At the r2SCAN level, the CmCl$_3$ (0001) surface in P6$_3$/m, hexagonal (4.1 Å thick film) shows a net moment of 1.75 μB/atom.